{"formula": "CaYAl3O7", "sg": "#4", "xc": "r2SCAN meta-GGA", "average volume per atom [Å^3/atom]": 12.4}
{"formula": "La2Ni4CuSi3", "sg": "#115", "xc": "r2SCAN meta-GGA", "average volume per atom [Å^3/atom]": 16.1}